crystal, space group, method, volume [Å^3/atom]
Mg2PBr, R3m, PBE+D3(BJ), 26